Computed values

Formula & Symmetry & Functional & Result \\
\hline
wurtzite BeTe & P63mc & DFT (r2SCAN) & electrons per atom (filled shells, Te 5s) 1.4; band centre from the valence band top (filled shells, Te 5s) -11.30 eV; electrons per atom (filled shells, Te 5p) 4.1; band centre from the valence band top (filled shells, Te 5p) -2.91 eV \\
orthorhombic Y$_4$PdC$_2$ & Cmcm & DFT (r2SCAN) & electrons per atom (filled shells, Y 4d) 1.9; electrons per atom (filled shells, Pd 4d) 9.3; band centre from the Fermi level (filled shells, Pd 4d) -3.46 eV; electrons per atom (filled shells, C 2p) 3.4; band centre from the Fermi level (filled shells, C 2p) -1.61 eV \\
orthorhombic Mg$_3$Al & Imm2 & DFT (r2SCAN) & electrons per atom (filled shells, Al 3p) 3.2; band centre from the Fermi level (filled shells, Al 3p) -2.94 eV \\
monoclinic TlCuPdCl$_5$ & C2/c & r2SCAN+U+rVV10 & electrons per atom (filled shells, Tl 6s) 2.0; band centre from the Fermi level (filled shells, Tl 6s) -3.69 eV; electrons per atom (filled shells, Tl 6p) 0.7; electrons per atom (filled shells, Cu 3d) 9.7; band centre from the Fermi level (filled shells, Cu 3d) -2.23 eV; electrons per atom (filled shells, Pd 4d) 8.5 \\
YPtIn6 & P4/mmm & DFT (r2SCAN) & electrons per atom (filled shells, In 5p) 2.1; band centre from the Fermi level (filled shells, In 5p) -3.71 eV \\
tetragonal Ca$_2$Pt$_4$Sn$_3$Bi & P$\bar{4}$m2 & DFT (r2SCAN) & electrons per atom (filled shells, Pt 5d) 9.2; band centre from the Fermi level (filled shells, Pt 5d) -3.46 eV; electrons per atom (filled shells, Sn 5s) 1.5; band centre from the Fermi level (filled shells, Sn 5s) -7.85 eV; electrons per atom (filled shells, Sn 5p) 2.9; band centre from the Fermi level (filled shells, Sn 5p) -3.49 eV \\
monoclinic BaCaGaF$_7$ & P2/c & DFT (r2SCAN) & electrons per atom (filled shells, F 2p) 5.7; band centre from the valence band top (filled shells, F 2p) -1.59 eV \\
BaSr2As4 & Fdd2 & r2SCAN+rVV10 & electrons per atom (filled shells, Ba 5p) 6.0; band centre from the valence band top (filled shells, Ba 5p) -13.02 eV; electrons per atom (filled shells, As 4s) 1.7; band centre from the valence band top (filled shells, As 4s) -9.93 eV; electrons per atom (filled shells, As 4p) 4.2; band centre from the valence band top (filled shells, As 4p) -1.96 eV \\
tetragonal Ba$_2$NiRhSi$_2$ & P$\bar{4}$m2 & r2SCAN+rVV10 & electrons per atom (filled shells, Ba 5p) 6.0; band centre from the Fermi level (filled shells, Ba 5p) -13.99 eV; electrons per atom (filled shells, Ni 3d) 8.9; band centre from the Fermi level (filled shells, Ni 3d) -2.43 eV; electrons per atom (filled shells, Rh 4d) 8.4; band centre from the Fermi level (filled shells, Rh 4d) -3.43 eV \\
Sn2GeBr6 & P-3m1 & r2SCAN+rVV10 & electrons per atom (filled shells, Sn 5s) 2.0; band centre from the valence band top (filled shells, Sn 5s) -4.95 eV; electrons per atom (filled shells, Sn 5p) 1.5; electrons per atom (filled shells, Ge 4s) 2.0; band centre from the valence band top (filled shells, Ge 4s) -6.43 eV; electrons per atom (filled shells, Ge 4p) 1.6 \\
YIrIn & P-62m & DFT (r2SCAN) & electrons per atom (filled shells, Y 4d) 2.0; band centre from the Fermi level (filled shells, Y 4d) -2.60 eV; electrons per atom (filled shells, Ir 5d) 8.2; band centre from the Fermi level (filled shells, Ir 5d) -2.33 eV; electrons per atom (filled shells, In 5s) 1.1; band centre from the Fermi level (filled shells, In 5s) -6.12 eV \\
Cu7P12S9Br7 & P63mc & DFT (r2SCAN) & electrons per atom (filled shells, Cu 3d) 9.7; band centre from the valence band top (filled shells, Cu 3d) -1.86 eV; electrons per atom (filled shells, P 3p) 3.2; electrons per atom (filled shells, S 3p) 4.2; electrons per atom (filled shells, Br 4p) 5.6; band centre from the valence band top (filled shells, Br 4p) -2.76 eV \\
RbSnF3 & Pmmn & r2SCAN+rVV10 & electrons per atom (filled shells, Rb 4p) 6.0; band centre from the valence band top (filled shells, Rb 4p) -8.70 eV; electrons per atom (filled shells, Sn 5s) 1.6; band centre from the valence band top (filled shells, Sn 5s) -3.12 eV; electrons per atom (filled shells, Sn 5p) 1.0; band centre from the valence band top (filled shells, Sn 5p) -2.66 eV \\
orthorhombic FePd$_2$Te$_2$ & Ibam & DFT (r2SCAN) & electrons per atom (filled shells, Fe 3d) 6.6; band centre from the Fermi level (filled shells, Fe 3d) -3.23 eV; electrons per atom (filled shells, Pd 4d) 9.3; band centre from the Fermi level (filled shells, Pd 4d) -2.94 eV; electrons per atom (filled shells, Te 5s) 1.8; band centre from the Fermi level (filled shells, Te 5s) -11.84 eV \\
La4CoRu & P21/c & DFT (r2SCAN) & electrons per atom (filled shells, La 5d) 2.1; band centre from the Fermi level (filled shells, La 5d) -1.65 eV; electrons per atom (filled shells, La 4f) 0.2; band centre from the Fermi level (filled shells, La 4f) -1.55 eV; electrons per atom (filled shells, Co 3d) 8.0; band centre from the Fermi level (filled shells, Co 3d) -1.57 eV \\
tetragonal NiPtAl$_2$ & P4/mmm & DFT (r2SCAN) & electrons per atom (filled shells, Ni 3d) 9.0; band centre from the Fermi level (filled shells, Ni 3d) -2.18 eV; electrons per atom (filled shells, Pt 5d) 9.1; band centre from the Fermi level (filled shells, Pt 5d) -4.77 eV; electrons per atom (filled shells, Al 3p) 2.3; band centre from the Fermi level (filled shells, Al 3p) -4.93 eV \\
tetragonal Fe$_8$Sn & I4/mmm & DFT (r2SCAN) & electrons per atom (filled shells, Fe 3d) 6.8; band centre from the Fermi level (filled shells, Fe 3d) -2.68 eV; electrons per atom (filled shells, Sn 5s) 1.5; band centre from the Fermi level (filled shells, Sn 5s) -8.85 eV; electrons per atom (filled shells, Sn 5p) 3.4; band centre from the Fermi level (filled shells, Sn 5p) -4.37 eV \\
tetragonal AcAu$_3$Si & I4mm & DFT (r2SCAN) & electrons per atom (filled shells, Si 3p) 3.1; band centre from the Fermi level (filled shells, Si 3p) -3.81 eV \\
monoclinic Mg$_3$Ir$_2$Ga$_7$ & C2/c & DFT (r2SCAN) & electrons per atom (filled shells, Ir 5d) 8.2; band centre from the Fermi level (filled shells, Ir 5d) -3.37 eV; electrons per atom (filled shells, Ga 4s) 1.2; band centre from the Fermi level (filled shells, Ga 4s) -6.75 eV; electrons per atom (filled shells, Ga 4p) 2.3; band centre from the Fermi level (filled shells, Ga 4p) -3.84 eV \\
W3Cr2 & P4/mmm & DFT (r2SCAN) & electrons per atom (filled shells, W 5d) 4.9; band centre from the Fermi level (filled shells, W 5d) -3.11 eV; electrons per atom (filled shells, Cr 3d) 5.2; band centre from the Fermi level (filled shells, Cr 3d) -2.30 eV \\
monoclinic Rb$_2$LaCeO$_4$ & P2/m & r2SCAN+U & electrons per atom (filled shells, Ce 5d) 1.2; band centre from the valence band top (filled shells, Ce 5d) -4.18 eV; electrons per atom (filled shells, Ce 4f) 1.2; band centre from the valence band top (filled shells, Ce 4f) -0.41 eV; electrons per atom (filled shells, O 2p) 4.9; band centre from the valence band top (filled shells, O 2p) -3.71 eV \\
Sr2CoWO6 & C2/m & r2SCAN+U & electrons per atom (filled shells, Co 3d) 7.2; band centre from the valence band top (filled shells, Co 3d) -2.55 eV; electrons per atom (filled shells, W 5d) 3.0; band centre from the valence band top (filled shells, W 5d) -5.00 eV; electrons per atom (filled shells, O 2p) 5.1; band centre from the valence band top (filled shells, O 2p) -3.01 eV \\
tetragonal Sc$_2$Mg$_2$Ru & I4/mmm & DFT (r2SCAN) & electrons per atom (filled shells, Sc 3d) 1.9; band centre from the Fermi level (filled shells, Sc 3d) -1.82 eV; electrons per atom (filled shells, Ru 4d) 7.5; band centre from the Fermi level (filled shells, Ru 4d) -2.27 eV \\
TlLa(SeO3)2 & C2/c & DFT (r2SCAN) & electrons per atom (filled shells, Tl 6s) 1.9; band centre from the valence band top (filled shells, Tl 6s) -2.67 eV; electrons per atom (filled shells, Tl 6p) 0.5; band centre from the valence band top (filled shells, Tl 6p) -2.30 eV; electrons per atom (filled shells, La 5d) 1.1; band centre from the valence band top (filled shells, La 5d) -3.23 eV \\
Sr2NiAuP2 & P-6m2 & DFT (r2SCAN) & electrons per atom (filled shells, Ni 3d) 9.0; band centre from the Fermi level (filled shells, Ni 3d) -1.21 eV; electrons per atom (filled shells, Au 5d) 9.6; band centre from the Fermi level (filled shells, Au 5d) -5.45 eV; electrons per atom (filled shells, P 3p) 4.4; band centre from the Fermi level (filled shells, P 3p) -2.99 eV \\
monoclinic Ti$_2$O(PO$_4$)$_2$ & C2/m & DFT (r2SCAN) & electrons per atom (filled shells, Ti 3d) 1.9; band centre from the valence band top (filled shells, Ti 3d) -3.64 eV; electrons per atom (filled shells, P 3p) 1.0; band centre from the valence band top (filled shells, P 3p) -5.22 eV; electrons per atom (filled shells, O 2p) 4.9; band centre from the valence band top (filled shells, O 2p) -2.90 eV \\
ZrMnGe & P4/nmm & DFT (r2SCAN) & electrons per atom (filled shells, Zr 4d) 3.1; band centre from the Fermi level (filled shells, Zr 4d) -2.12 eV; electrons per atom (filled shells, Mn 3d) 5.6; band centre from the Fermi level (filled shells, Mn 3d) -2.91 eV; electrons per atom (filled shells, Ge 4s) 1.4; band centre from the Fermi level (filled shells, Ge 4s) -9.42 eV \\
tetragonal EuAg$_2$Si$_2$ & I4/mmm & DFT (r2SCAN) & electrons per atom (filled shells, Eu 5d) 1.9; band centre from the Fermi level (filled shells, Eu 5d) -3.18 eV; electrons per atom (filled shells, Eu 4f) 6.8; band centre from the Fermi level (filled shells, Eu 4f) -0.34 eV; electrons per atom (filled shells, Ag 4d) 9.7; band centre from the Fermi level (filled shells, Ag 4d) -5.40 eV \\
orthorhombic TlCoUS$_3$ & Cmcm & DFT (r2SCAN) & electrons per atom (filled shells, U 5f) 3.0; band centre from the Fermi level (filled shells, U 5f) -1.03 eV; electrons per atom (filled shells, S 3p) 4.5; band centre from the Fermi level (filled shells, S 3p) -3.85 eV \\
NaMnAsO4 & Pnma & r2SCAN+U & electrons per atom (filled shells, Mn 3d) 5.2; band centre from the valence band top (filled shells, Mn 3d) -2.14 eV; electrons per atom (filled shells, As 4s) 0.5; band centre from the valence band top (filled shells, As 4s) -9.34 eV; electrons per atom (filled shells, As 4p) 1.2; band centre from the valence band top (filled shells, As 4p) -5.80 eV \\
orthorhombic Sr$_2$ZrVO$_6$ & Pnma & r2SCAN+U & electrons per atom (filled shells, Zr 4d) 1.9; band centre from the valence band top (filled shells, Zr 4d) -4.38 eV; electrons per atom (filled shells, V 3d) 2.9; band centre from the valence band top (filled shells, V 3d) -3.67 eV; electrons per atom (filled shells, O 2p) 5.1; band centre from the valence band top (filled shells, O 2p) -3.38 eV \\
Ba2OF2 & Ibam & DFT (r2SCAN) & electrons per atom (filled shells, Ba 5p) 5.9; band centre from the valence band top (filled shells, Ba 5p) -10.71 eV; electrons per atom (filled shells, O 2p) 5.5; band centre from the valence band top (filled shells, O 2p) -0.27 eV; electrons per atom (filled shells, F 2p) 5.8; band centre from the valence band top (filled shells, F 2p) -3.53 eV \\